Computed values

formula & space group & system & method & remark & result \\
\hline
ScPd & Pm-3m & r2SCAN structure & DFT-PBEsol & - & areal ballistic conductance for transport normal to the (001) plane 0.854 ×10¹⁵ S/m²; areal ballistic conductance for transport normal to the (110) plane 0.967 ×10¹⁵ S/m²; areal ballistic conductance for transport normal to the (111) plane 1.02 ×10¹⁵ S/m² \\
Heusler AlNbNi₂ & - & after r2SCAN structural relaxation & DFT-r2SCAN & the lattice has imaginary phonons at 295 K in one or more functionals & areal ballistic conductance for transport normal to the (001) plane 0.565 ×10¹⁵ S/m²; areal ballistic conductance for transport normal to the (110) plane 0.595 ×10¹⁵ S/m²; areal ballistic conductance for transport normal to the (111) plane 0.620 ×10¹⁵ S/m² \\
beta-molybdenum monoboride & - & - & RPBE & not checked against measurements & areal ballistic conductance for transport normal to the (111) plane 1.04 ×10¹⁵ S/m²; ballistic conductance per area, mean over all planes 1.03 ×10¹⁵ S/m² \\
Cu2Al3 & P-3m1 & - & RPBE & not checked against measurements & areal ballistic conductance for transport normal to the (0001) plane 0.609 ×10¹⁵ S/m²; areal ballistic conductance for transport normal to the (101̄0) plane 0.615 ×10¹⁵ S/m²; areal ballistic conductance for transport normal to the (112̄0) plane 0.612 ×10¹⁵ S/m²; areal ballistic conductance for transport normal to the (101̄1) plane 0.613 ×10¹⁵ S/m²; ballistic conductance per area, mean over all planes 0.597 ×10¹⁵ S/m² \\
PdSrSi & #198 & after r2SCAN structural relaxation & DFT-PBEsol & - & areal ballistic conductance for transport normal to the (001) plane 0.173 ×10¹⁵ S/m²; areal ballistic conductance for transport normal to the (110) plane 0.184 ×10¹⁵ S/m²; areal ballistic conductance for transport normal to the (111) plane 0.189 ×10¹⁵ S/m² \\
Pd₂MgCa₂ & #71 & r²SCAN geometry, a < b < c setting & DFT-r2SCAN & - & areal ballistic conductance for transport normal to the (111) plane 0.551 ×10¹⁵ S/m² \\
Al₃Y₅C₄ & #127 & after r2SCAN structural relaxation & DFT-PBEsol & - & areal ballistic conductance for transport normal to the (001) plane 0.309 ×10¹⁵ S/m²; areal ballistic conductance for transport normal to the (100) plane 0.196 ×10¹⁵ S/m²; areal ballistic conductance for transport normal to the (110) plane 0.207 ×10¹⁵ S/m²; areal ballistic conductance for transport normal to the (101) plane 0.303 ×10¹⁵ S/m²; areal ballistic conductance for transport normal to the (111) plane 0.296 ×10¹⁵ S/m² \\
Mo3Ir & Pm-3n & - & RPBE & not checked against measurements; the lattice has imaginary phonons at 295 K in one or more functionals & areal ballistic conductance for transport normal to the (001) plane 0.788 ×10¹⁵ S/m²; areal ballistic conductance for transport normal to the (110) plane 0.867 ×10¹⁵ S/m²; areal ballistic conductance for transport normal to the (111) plane 0.920 ×10¹⁵ S/m²; ballistic conductance per area, mean over all planes 0.868 ×10¹⁵ S/m² \\
D022 tantalum trialuminide & - & after r2SCAN structural relaxation & DFT-HSE06 & - & areal ballistic conductance for transport normal to the (001) plane 0.0974 ×10¹⁵ S/m²; areal ballistic conductance for transport normal to the (100) plane 0.102 ×10¹⁵ S/m²; areal ballistic conductance for transport normal to the (110) plane 0.0997 ×10¹⁵ S/m²; areal ballistic conductance for transport normal to the (101) plane 0.105 ×10¹⁵ S/m²; areal ballistic conductance for transport normal to the (111) plane 0.102 ×10¹⁵ S/m² \\
La2MgNi2 & P4/mbm & r2SCAN structure & r2SCAN + spin-orbit coupling & - & areal ballistic conductance for transport normal to the (001) plane 0.469 ×10¹⁵ S/m²; areal ballistic conductance for transport normal to the (100) plane 0.379 ×10¹⁵ S/m²; areal ballistic conductance for transport normal to the (110) plane 0.381 ×10¹⁵ S/m²; areal ballistic conductance for transport normal to the (101) plane 0.470 ×10¹⁵ S/m²; areal ballistic conductance for transport normal to the (111) plane 0.460 ×10¹⁵ S/m² \\
CdPt₅As & #123 & after r2SCAN structural relaxation & DFT-HSE06 & - & areal ballistic conductance for transport normal to the (001) plane 0.402 ×10¹⁵ S/m²; areal ballistic conductance for transport normal to the (100) plane 0.462 ×10¹⁵ S/m²; areal ballistic conductance for transport normal to the (110) plane 0.464 ×10¹⁵ S/m²; areal ballistic conductance for transport normal to the (101) plane 0.465 ×10¹⁵ S/m²; areal ballistic conductance for transport normal to the (111) plane 0.470 ×10¹⁵ S/m² \\
Ni₂CaAs₂ & #139 & after r2SCAN structural relaxation & DFT-r2SCAN & - & areal ballistic conductance for transport normal to the (001) plane 0.707 ×10¹⁵ S/m²; areal ballistic conductance for transport normal to the (100) plane 0.547 ×10¹⁵ S/m²; areal ballistic conductance for transport normal to the (110) plane 0.544 ×10¹⁵ S/m²; areal ballistic conductance for transport normal to the (101) plane 0.581 ×10¹⁵ S/m²; areal ballistic conductance for transport normal to the (111) plane 0.564 ×10¹⁵ S/m² \\
Al₃Ni₅ & #65 & with b the longer of the a and b axes & TASK & not checked against measurements & areal ballistic conductance for transport normal to the (111) plane 0.620 ×10¹⁵ S/m²; ballistic conductance per area, mean over all planes 0.596 ×10¹⁵ S/m² \\
A15 AuZr₃ & - & after r2SCAN structural relaxation & DFT-PBEsol & - & areal ballistic conductance for transport normal to the (001) plane 0.573 ×10¹⁵ S/m²; areal ballistic conductance for transport normal to the (110) plane 0.609 ×10¹⁵ S/m²; areal ballistic conductance for transport normal to the (111) plane 0.627 ×10¹⁵ S/m² \\
orthorhombic molybdenum nickel boride & - & r²SCAN geometry, a < b < c setting & DFT-PBEsol & - & areal ballistic conductance for transport normal to the (001) plane 0.441 ×10¹⁵ S/m²; areal ballistic conductance for transport normal to the (100) plane 0.420 ×10¹⁵ S/m²; areal ballistic conductance for transport normal to the (010) plane 0.469 ×10¹⁵ S/m²; areal ballistic conductance for transport normal to the (110) plane 0.452 ×10¹⁵ S/m²; areal ballistic conductance for transport normal to the (101) plane 0.417 ×10¹⁵ S/m²; areal ballistic conductance for transport normal to the (011) plane 0.468 ×10¹⁵ S/m² \\
tetragonal pentamolybdenum trisilicide & - & after r2SCAN structural relaxation & LAK & - & areal ballistic conductance for transport normal to the (001) plane 0.418 ×10¹⁵ S/m²; areal ballistic conductance for transport normal to the (100) plane 0.492 ×10¹⁵ S/m²; areal ballistic conductance for transport normal to the (110) plane 0.456 ×10¹⁵ S/m²; areal ballistic conductance for transport normal to the (101) plane 0.437 ×10¹⁵ S/m²; areal ballistic conductance for transport normal to the (111) plane 0.444 ×10¹⁵ S/m² \\
YZn3 & Pnma & r2SCAN structure, axes b < a < c & r2SCAN + spin-orbit coupling & - & areal ballistic conductance for transport normal to the (111) plane 0.464 ×10¹⁵ S/m² \\
Ga₄NiLu & #63 & crystal structure from r2SCAN, cell edges a, c, b in order of increasing length & DFT-r2SCAN & - & areal ballistic conductance for transport normal to the (111) plane 0.541 ×10¹⁵ S/m² \\
LaAg2 & Imma & r2SCAN structure, axes a < b < c & DFT-PBEsol & - & areal ballistic conductance for transport normal to the (111) plane 0.517 ×10¹⁵ S/m² \\
AuCd-type PtMo & - & - & TASK & not checked against measurements & areal ballistic conductance for transport normal to the (001) plane 0.460 ×10¹⁵ S/m²; areal ballistic conductance for transport normal to the (100) plane 0.755 ×10¹⁵ S/m²; areal ballistic conductance for transport normal to the (010) plane 0.852 ×10¹⁵ S/m²; areal ballistic conductance for transport normal to the (110) plane 0.906 ×10¹⁵ S/m²; areal ballistic conductance for transport normal to the (101) plane 0.674 ×10¹⁵ S/m²; areal ballistic conductance for transport normal to the (011) plane 0.814 ×10¹⁵ S/m² \\
1T-NiTe2 & P-3m1 & r2SCAN structure & DFT-PBEsol & without dispersion, so weakly bound layers or chains may lie too far apart & areal ballistic conductance for transport normal to the (0001) plane 0.534 ×10¹⁵ S/m²; areal ballistic conductance for transport normal to the (101̄0) plane 0.556 ×10¹⁵ S/m²; areal ballistic conductance for transport normal to the (112̄0) plane 0.567 ×10¹⁵ S/m²; areal ballistic conductance for transport normal to the (101̄1) plane 0.543 ×10¹⁵ S/m² \\
Zr5InPb3 & P63/mcm & r2SCAN structure & r2SCAN + spin-orbit coupling & - & areal ballistic conductance for transport normal to the (0001) plane 0.382 ×10¹⁵ S/m²; areal ballistic conductance for transport normal to the (101̄0) plane 0.207 ×10¹⁵ S/m²; areal ballistic conductance for transport normal to the (112̄0) plane 0.209 ×10¹⁵ S/m²; areal ballistic conductance for transport normal to the (101̄1) plane 0.342 ×10¹⁵ S/m² \\
AlTa₃C₂ MAX phase & - & - & DFT-PBEsol & not checked against measurements & areal ballistic conductance for transport normal to the (0001) plane 0.0936 ×10¹⁵ S/m²; areal ballistic conductance for transport normal to the (101̄0) plane 0.113 ×10¹⁵ S/m²; areal ballistic conductance for transport normal to the (112̄0) plane 0.113 ×10¹⁵ S/m²; areal ballistic conductance for transport normal to the (101̄1) plane 0.112 ×10¹⁵ S/m²; ballistic conductance per area, mean over all planes 0.108 ×10¹⁵ S/m² \\
CaNiIn4 & Cmcm & r2SCAN structure, axes a < c < b & DFT-PBEsol & - & areal ballistic conductance for transport normal to the (001) plane 0.460 ×10¹⁵ S/m²; areal ballistic conductance for transport normal to the (100) plane 0.548 ×10¹⁵ S/m²; areal ballistic conductance for transport normal to the (010) plane 0.395 ×10¹⁵ S/m²; areal ballistic conductance for transport normal to the (110) plane 0.544 ×10¹⁵ S/m²; areal ballistic conductance for transport normal to the (101) plane 0.525 ×10¹⁵ S/m²; areal ballistic conductance for transport normal to the (011) plane 0.465 ×10¹⁵ S/m² \\